With r2SCAN molecular dynamics, we obtain for one impact of a neutral 25 eV He atom on bare W(100) (incident along the normal, on a line that passes 1.41 Å from W at the top and 1.74 Å from W at the top, slab at 0 K) (remark: one trajectory, not a mean) a peak depth of the impinging He relative to the slab's highest atom (negative on the vacuum side) of 0.92 Å, a projectile–W distance of closest approach of 1.07 Å and a peak recoil kinetic energy of any single W atom in the slab of 1.55 eV.